First-principles data

According to PBEsol (partly with r2SCAN force constants) + T-matrix and Boltzmann transport, the N_C defect in 4H-SiC (4H, hex. C site, net charge +1, 1E+20 defects/cc, excl. free-carrier scattering) (remark: the same calculation in r2SCAN missed its lab check on dopants that give free carriers; the defect's scattering is probably a little low) has an average phonon-defect scattering rate at 2 THz due to force-constant changes only of 0.0029 ns⁻¹, an average phonon-defect scattering rate at 3 THz due to force-constant changes only of 0.016 ns⁻¹, an average phonon-defect scattering rate at 4 THz due to force-constant changes only of 0.060 ns⁻¹, an average phonon-defect scattering rate at 6 THz due to force-constant changes only of 0.38 ns⁻¹, an average phonon-defect scattering rate at 8 THz due to force-constant changes only of 2.1 ns⁻¹ and an average phonon-defect scattering rate at 12 THz due to force-constant changes only of 7.5 ns⁻¹.